{"compound": "Mo3PtSe2S2Te4", "space_group": "No. 8", "method": "PET-MAD-S 1.6 (machine-learned potential)", "isotropic aggregate V_S [km s⁻¹]": 2.063, "Debye temperature Θ_D from the average sound velocity [K]": 241.7}
{"compound": "MgPb4S4Se", "space_group": "No. 12", "method": "PBEsol", "isotropic aggregate V_S [km s⁻¹]": 2.040, "Debye temperature Θ_D from the average sound velocity [K]": 232.1}
{"compound": "La2Hf2O5Se2", "space_group": "No. 139", "method": "HSE06", "unit-cell edge length a [Å]": 4.055, "c [Å]": 24.73, "mass per unit volume [g/cc]": 7.125, "avg. NN distance r_NN [Å]": 2.310, "separation of the closest pair of atoms [Å]": 1.933}
{"compound": "AgCuTeO", "space_group": "No. 129", "system": "(100) facet, 5.6 Å film", "method": "r2SCAN", "avg. NN distance r_NN [Å]": 2.312, "film thickness t from the outermost nuclear positions [Å]": 4.007, "separation of the closest pair of atoms [Å]": 1.872}
{"compound": "L12-ordered Au3Cu", "system": "Ni_Au defect, 1 in 24", "method": "PBEsol", "DOS near E_F (about ±0.4 eV) [states/eV per atom]": 0.315}
{"compound": "NbMoS2Se2", "system": "P_S defect (next to 1 Mo and 2 Nb) in a sheet, 1 in 12", "method": "PBEsol", "substitution energy [eV]": 1.92}
{"compound": "Pb3SnSe4", "space_group": "No. 123", "system": "(110) facet, 15.1 Å film", "method": "HSE06", "electron affinity [eV]": 3.61}
{"compound": "Al6PAs5", "space_group": "No. 5", "system": "neutral V_Al defect (site 1 of 3), 48-atom cell", "method": "HSE06", "average nearest-neighbor outward relaxation at the defect site [Å]": -0.015, "maximum change in position of a host atom [Å]": 0.138}
{"compound": "AuBi2Sb", "space_group": "No. 166", "system": "(10-10) facet, 3.7 Å film", "method": "EV93", "work function Φ [eV]": 3.80}
{"compound": "A15 V3Pt", "system": "Cd_Pt defect, 1 in 8", "method": "HSE06", "substitution energy [eV]": 3.44}
{"compound": "ordered Mg0.5Hg0.5Te0.25Se0.75", "space_group": "No. 6", "method": "r2SCAN", "formation energy [eV per atom]": -0.76}
{"compound": "Mg3Au2Ag2", "space_group": "No. 166", "system": "(0001) facet, 13.4 Å film", "method": "LDA", "remark": "doubtful: it includes the strain energy of another functional's geometry", "E_surf [J m⁻²]": 1.43}
{"compound": "V4Mo5", "space_group": "C2/m", "system": "(110) surface, 14.9 Å film", "method": "r2SCAN", "avg. NN distance r_NN [Å]": 2.561, "film thickness t from the outermost nuclear positions [Å]": 13.46, "separation of the closest pair of atoms [Å]": 2.426}
{"compound": "ordered Ba0.5Sr0.5Zr0.5Ti0.5O3", "space_group": "No. 216", "method": "rigid-ion Morse (force field)", "Hill shear modulus [GPa]": 90.66, "E_Hill [GPa]": 231.2, "maximum zone-centre vibrational frequency of the computational cell [cm-1]": 890.1, "Voigt-Reuss-Hill Poisson ratio ν_VRH": 0.275, "longitudinal acoustic velocity (polycrystalline average) [km s⁻¹]": 7.166, "isotropic aggregate V_S [km s⁻¹]": 3.993}
{"compound": "LuPt2Si2", "space_group": "No. 129", "system": "neutral V_Pt defect (5-fold site), 30-atom cell", "method": "HSE06", "DOS near E_F (about ±0.4 eV) [states/eV per atom]": 0.380}
{"compound": "Fr2WOCl5", "space_group": "No. 107", "system": "(100) facet, 3.6 Å film", "method": "PET-MAD-S 1.6 (machine-learned potential)", "E_surf [J m⁻²]": 0.22}